DFT results

Q: What does vdW-DF2 give for neutral Va$_{\mathrm{Cd}}$ (site 2 of 2) in rhombohedral YCd$_{2}$BiO$_{6}$ (space group #146) (30-site supercell)?
A: The total spin moment m$_{s}$ of the cell is 1.999 μB and the largest atomic spin magnetic moment is 0.407 μB.

Q: What does r²SCAN+SOC give for hexagonal Zr$_{2}$NiP$_{2}$ (space group #194)?
A: The density of electronic states g(E) within roughly 0.2 eV on either side of the Fermi level is 0.181 states/eV per atom.